DFT results

compound; space group; system; functional; mean outward displacement of first-shell atoms from the defect site [Å]; maximum displacement of a host atom from its unrelaxed position [Å]
TaSiTe; P4/nmm; neutral Si vacancy (V_Si), cell size N_atoms = 24; r2SCAN+rVV10; -0.003; 0.100
CaRbH6N3; C2/c; neutral H vacancy (V_H) (site 2 of 3), cell size N_atoms = 44; PBEsol; 0.094; 0.757
MnCdBr4; R-3m; neutral Cd vacancy (V_Cd), cell size N_atoms = 24; r2SCAN+rVV10; 0.005; 0.043
IrRuNbMg; F-43m; neutral Mg-on-Nb antisite defect (Mg_Nb), cell size N_atoms = 32; r2SCAN; 0.041; 0.043
Zn3Au9La; P-1; neutral Zn-on-Au antisite defect (Zn_Au) (12-fold site), cell size N_atoms = 26; r2SCAN; -0.050; 0.304
SnSi3Ge4; Fmm2; neutral Sn vacancy, 32-atom cell; r2SCAN; -0.195; 0.469
Zn2MgSe2Te; P3m1; neutral Se vacancy (V_Se) (site 2 of 4), cell size N_atoms = 48; HSE06; -0.199; 1.174
AgPtMo6; Pm-3; neutral Ag-on-Pt antisite defect (Ag_Pt), cell size N_atoms = 32; r2SCAN; 0.012; 0.014
Hf2WSi3C6; P3m1; neutral C-on-Si antisite (site 1 of 3), 36-atom cell; r2SCAN; -0.238; 0.253
In3Sc2Y2N7; C2/m; neutral Y vacancy (V_Y), cell size N_atoms = 42; r2SCAN; 0.169; 0.189
Ti3Ge; Pm-3n; neutral Ti-on-Ge antisite defect (Ti_Ge), cell size N_atoms = 32; r2SCAN; -0.011; 0.062
TaHfC2; R-3m; neutral Hf vacancy (V_Hf), cell size N_atoms = 28; r2SCAN; 0.071; 0.093
Sr2SbSnAs; P-1; neutral Sn vacancy, 30-atom cell; r2SCAN; -0.871; 2.550
Pd12CuSn6; R-3; neutral Sn vacancy, 38-atom cell; r2SCAN; -0.044; 0.247
RbTlO; C2/m; neutral O vacancy, 36-atom cell; r2SCAN; -0.091; 0.198
W2Ta5; R-3m; neutral W vacancy (V_W), cell size N_atoms = 28; r2SCAN; -0.084; 0.178